Simulation summary

Crystal & Symmetry & Theory & Remark & Electron effective mass m* [m_e] \\
\hline
ordered BiSBr$_{0.5}$I$_{0.5}$ & Pmm2 & optB88-vdW & doubtful: it relaxed to a cell whose proportions differ from the given one's by over 8% & 0.18 \\
MgGaAlSe$_2$STe & P1 & N12 & - & 0.24 \\
PtBr$_2$ClI & C2/m & HSE06+D3(BJ) & - & 0.45 \\
Mg$_4$Bi$_6$O$_{13}$ & Amm2 & MS-PBEl & - & 0.54 \\
Ga$_2$AlB$_2$P$_5$ & Cm & r²SCAN+D3(BJ) & - & 0.33 \\
Ba$_2$CN$_2$BrI & Cm & DFT-LDA & - & 0.42 \\
SrCaNCl & R$\bar{3}$m & MGGAC & - & 0.57 \\
Ga$_2$AlPAs$_2$ & I$\bar{4}$m2 & DFT-LDA & - & 0.08 \\
InAl4AsSb4 & R3m & r2SCAN meta-GGA & - & 0.10 \\
Mg3BN3 & P4/mmm & MS0 & - & 0.30 \\
BeCdZn$_2$O$_4$ & R3m & r²SCAN+D3(BJ)-ATM & - & 0.25 \\
ordered KGa$_{0.5}$Al$_{0.5}$O$_2$ & P2/m & DFT-LDA & - & 0.37 \\